{"formula": "NbTa4Ti2", "sg": "P-1", "xc": "DFT (r2SCAN)", "formation energy [eV per atom]": 0.04}
{"formula": "Ga5Ir6Fe", "sg": "Immm", "xc": "DFT (r2SCAN)", "formation energy [eV per atom]": -0.40}
{"formula": "Ba6RhAu", "sg": "P-31c", "xc": "DFT (r2SCAN)", "formation energy [eV per atom]": -0.33}
{"formula": "ZnCo3V2", "sg": "P4/mmm", "xc": "DFT (r2SCAN)", "formation energy [eV per atom]": -0.12}
{"formula": "Ti5CrRu4", "sg": "P4/mmm", "xc": "DFT (r2SCAN)", "formation energy [eV per atom]": -0.66}
{"formula": "Pu2NpRb3Se6", "sg": "C2/m", "xc": "r²SCAN+rVV10", "formation energy [eV per atom]": -1.82}
{"formula": "La3Si3Cl2", "sg": "C2/m", "xc": "r²SCAN+rVV10", "formation energy [eV per atom]": -1.54}
{"formula": "Al2Ga6Ag", "sg": "P-6m2", "xc": "DFT (r2SCAN)", "formation energy [eV per atom]": 0.11}